DFT results

DFT (r2SCAN) predicts that tetragonal CaIrGeSi$_2$ [#107] has a field gradient Vzz (Ir) of -4.91 ×10²¹ V/m² and a field gradient's asymmetry (Ir) of 0.00.
DFT (r2SCAN) predicts that monoclinic Mg$_4$Ag$_3$Au$_2$ [#12] has a field gradient Vzz (Au) of -3.08 ×10²¹ V/m², a field gradient's asymmetry (Au) of 0.32, a quadrupole coupling size (Au) of 40.7 MHz and a highest NQR line (Au) of 20.7 MHz.
DFT (r2SCAN) gives TaNiRhPt [I-4m2] a field gradient Vzz (Pt) of 8.28 ×10²¹ V/m² and a field gradient's asymmetry (Pt) of 0.00.
DFT (r2SCAN) predicts that trigonal Ba$_2$IrGa$_6$ [#164] has a field gradient Vzz (Ir) of 3.07 ×10²¹ V/m² and a field gradient's asymmetry (Ir) of 0.00.
DFT (r2SCAN) predicts that Pd2AuSn2 [P3m1] has a field gradient Vzz (Au) of -16.2 ×10²¹ V/m², a field gradient's asymmetry (Au) of 0.00, a quadrupole coupling size (Au) of 214 MHz and a highest NQR line (Au) of 107 MHz.
DFT (r2SCAN) gives orthorhombic La$_3$Ag$_2$Au [#65] a field gradient Vzz (Au) of -5.35 ×10²¹ V/m², a field gradient's asymmetry (Au) of 0.52, a quadrupole coupling size (Au) of 70.8 MHz and a highest NQR line (Au) of 37.0 MHz.
DFT (r2SCAN) predicts that orthorhombic Mg$_5$Ir$_2$Cu [#55] has a field gradient Vzz (Ir) of -1.35 ×10²¹ V/m², a field gradient's asymmetry (Ir) of 0.80, a quadrupole coupling size (Ir) of 26.6 MHz and a highest NQR line (Ir) of 14.7 MHz.
DFT (r2SCAN) predicts that tetragonal Sc$_5$Co$_2$IrIn$_2$ [#127] has a field gradient Vzz (Ir) of -12.5 ×10²¹ V/m² and a field gradient's asymmetry (Ir) of 0.03.
DFT (r2SCAN) predicts that tetragonal Dy$_5$Au$_2$Sb [#140] has a field gradient Vzz (Au) of -16.0 ×10²¹ V/m², a field gradient's asymmetry (Au) of 0.75, a quadrupole coupling size (Au) of 211 MHz and a highest NQR line (Au) of 115 MHz.
DFT (r2SCAN) predicts that monoclinic Y$_4$Au$_2$In$_5$ [#10] has a field gradient Vzz (Au) of 23.3 ×10²¹ V/m², a field gradient's asymmetry (Au) of 0.63, a quadrupole coupling size (Au) of 308 MHz and a highest NQR line (Au) of 164 MHz.
r2SCAN+rVV10 gives rhombohedral RbIrTe$_2$ [#166] a field gradient Vzz (Ir) of 10.2 ×10²¹ V/m² and a field gradient's asymmetry (Ir) of 0.00.
DFT (r2SCAN) gives triclinic Pt$_2$Ag$_2$Au$_5$ [#2] a field gradient Vzz (Pt) of 2.12 ×10²¹ V/m² and a field gradient's asymmetry (Pt) of 0.16.
DFT (r2SCAN) predicts that LaAu2GeSi [I4mm] has a field gradient Vzz (Si) of 1.40 ×10²¹ V/m².
DFT (r2SCAN) predicts that spinel FeCr2S4 [Fd-3m] has a field gradient Vzz (Fe) of 14.1 ×10²¹ V/m², a field gradient's asymmetry (Fe) of 0.17, a field gradient Vzz (Cr) of -0.75 ×10²¹ V/m², a field gradient's asymmetry (Cr) of 0.08, a quadrupole coupling size (Cr) of 2.73 MHz and a highest NQR line (Cr) of 1.36 MHz.
DFT (r2SCAN) predicts that tetragonal Heusler Pt$_2$MnGa has a field gradient Vzz (Pt) of 8.40 ×10²¹ V/m² and a field gradient's asymmetry (Pt) of 0.00.
DFT (r2SCAN) gives Sr2Ir2In [Immm] a field gradient Vzz (Ir) of -14.3 ×10²¹ V/m² and a field gradient's asymmetry (Ir) of 0.67.
DFT (r2SCAN) predicts that orthorhombic Ti$_5$AuZn$_6$ [#71] has a field gradient Vzz (Au) of 12.8 ×10²¹ V/m², a field gradient's asymmetry (Au) of 0.36, a quadrupole coupling size (Au) of 170 MHz and a highest NQR line (Au) of 86.6 MHz.
DFT (r2SCAN) gives tetragonal HfCrIr$_2$ [#123] a field gradient Vzz (Ir) of 15.5 ×10²¹ V/m², a field gradient's asymmetry (Ir) of 0.51, a quadrupole coupling size (Ir) of 306 MHz and a highest NQR line (Ir) of 159 MHz.
DFT (r2SCAN) predicts that PdCrIrO6 [P-31c] has a field gradient Vzz (Ir) of 9.60 ×10²¹ V/m² and a field gradient's asymmetry (Ir) of 0.00.
r2SCAN+rVV10 gives C18H18AuN6NaO2S6 [P-1] a field gradient Vzz (Au) of 19.9 ×10²¹ V/m² and a field gradient's asymmetry (Au) of 0.65.
DFT (r2SCAN) predicts that orthorhombic NaCePd$_2$In$_4$ [#38] has a field gradient Vzz (Na) of 0.84 ×10²¹ V/m², a field gradient's asymmetry (Na) of 0.89, a quadrupole coupling size (Na) of 2.12 MHz and a highest NQR line (Na) of 1.19 MHz.
DFT (r2SCAN) predicts that tetragonal Rh$_3$PtZn$_4$ [#123] has a field gradient Vzz (Pt) of -4.29 ×10²¹ V/m² and a field gradient's asymmetry (Pt) of 0.00.
DFT (r2SCAN) gives tetragonal Rb$_3$IrO$_6$ [#128] a field gradient Vzz (Ir) of 4.40 ×10²¹ V/m², a field gradient's asymmetry (Ir) of 0.00, a quadrupole coupling size (Ir) of 86.8 MHz and a highest NQR line (Ir) of 43.4 MHz.
DFT (r2SCAN) gives orthorhombic Sr$_4$AuIn [#62] a field gradient Vzz (Au) of -12.7 ×10²¹ V/m², a field gradient's asymmetry (Au) of 0.20, a quadrupole coupling size (Au) of 168 MHz and a highest NQR line (Au) of 84.5 MHz.
DFT (r2SCAN) predicts that hexagonal Y$_2$Ru$_3$Ir [#194] has a field gradient Vzz (Ir) of -15.3 ×10²¹ V/m², a field gradient's asymmetry (Ir) of 0.00, a quadrupole coupling size (Ir) of 303 MHz and a highest NQR line (Ir) of 151 MHz.
DFT (r2SCAN) gives orthorhombic Ti$_3$NiIr$_2$InAl$_2$ [#38] a field gradient Vzz (Ir) of 25.8 ×10²¹ V/m² and a field gradient's asymmetry (Ir) of 0.56.
DFT (r2SCAN) predicts that rhombohedral La$_3$Pt$_8$Au [#160] has a field gradient Vzz (Au) of -3.80 ×10²¹ V/m², a field gradient's asymmetry (Au) of 0.00, a quadrupole coupling size (Au) of 50.3 MHz and a highest NQR line (Au) of 25.2 MHz.
DFT (r2SCAN) predicts that CaHgO2 [R-3m] has a field gradient Vzz (Hg) of -78.5 ×10²¹ V/m² and a field gradient's asymmetry (Hg) of 0.00.
DFT (r2SCAN) gives BaAuZn2Al [Imm2] a field gradient Vzz (Au) of 14.7 ×10²¹ V/m² and a field gradient's asymmetry (Au) of 0.30.
DFT (r2SCAN) predicts that orthorhombic ErAu [#63] has a field gradient Vzz (Au) of 21.8 ×10²¹ V/m², a field gradient's asymmetry (Au) of 0.11, a quadrupole coupling size (Au) of 289 MHz and a highest NQR line (Au) of 145 MHz.
DFT (r2SCAN) gives tetragonal MnAg$_3$Au$_4$ [#139] a field gradient Vzz (Au) of 4.15 ×10²¹ V/m² and a field gradient's asymmetry (Au) of 0.82.
DFT (r2SCAN) predicts that orthorhombic Sr$_2$PtAuAl$_4$ [#38] has a field gradient Vzz (Pt) of 16.7 ×10²¹ V/m², a field gradient's asymmetry (Pt) of 0.60, a field gradient Vzz (Au) of 14.3 ×10²¹ V/m², a field gradient's asymmetry (Au) of 0.56, a quadrupole coupling size (Au) of 189 MHz and a highest NQR line (Au) of 99.3 MHz.